Formula; Space group; Case; Theory; Remark; Result; measured
rhombohedral CsSc3Bi2Te2; R-3m, no. 166; -; r2SCAN+rVV10; -; magnetic moment 0.00 Bohr magnetons per atom; -
Rh2TaSn; I4/mmm; -; DFT (r2SCAN); -; formation enthalpy -0.48 eV atom⁻¹; -
tetragonal RaIn2Ga2; I4/mmm, no. 139; -; DFT (PBEsol); -; mean atomic volume 26.2 Å^3/atom; -
cubic TeO3; Fd-3m, no. 227; -; DFT (r2SCAN); -; "m*_DOS,e 0.28 m0; effective electron mass m_n* in the direction of lowest mass 0.29 m0; heaviest principal electron mass 0.29 m0; m*_DOS,h 12.75 m0; hole effective mass in the lightest direction 3.49 m0; hole effective mass in the heaviest direction 3.49 m0"; -
rhombohedral CsI3O2; R-3m, no. 166; -; r2SCAN+rVV10; -; "density 5.08 g/cm^3; formation energy with respect to competing phases 174 meV atom⁻¹; cohesive energy (E_coh) 2.45 eV atom⁻¹"; -
trigonal BaZnO2; P3_121, no. 152; -; DFT (r2SCAN); -; formation enthalpy -2.26 eV atom⁻¹; -
alpha-PbSnF4; P4/nmm; -; hybrid DFT (HSE06); -; "calculated E_g (direct) 4.38 eV; calculated electronic band gap E_g with SOC included 4.13 eV"; PbSnF4 (fluorite, Fm-3m): band gap = 3.5 eV (quenched to room temperature)
orthorhombic Zr3NiO; Cmcm, no. 63; -; DFT (r2SCAN); -; ρ_ph(300 K) along the best-conducting direction (r2SCAN) 50.33 uOhm cm; -
monoclinic Nb2O3Br3; C2, no. 5; -; r2SCAN+rVV10; or more; heaviest principal electron mass 50 m0; -
Ac2O2Te; I4/mmm; temperature: 300, bands: hse06, carriers: holes, doping: 19; derived from HSE06 and from r2SCAN's bands fitted to HSE06's (with spin-orbit coupling); -; calculated electronic band gap E_g with SOC included 2.63 eV; -
rhombohedral Sc2MoO6; R3, no. 146; -; r2SCAN+rVV10; -; formation enthalpy -3.05 eV atom⁻¹; -
Ca2MgN; R-3m; -; DFT-LDA; -; "density 2.20 g/cm^3; total density of states (TDOS) at E_F 0.34 per eV per atom"; -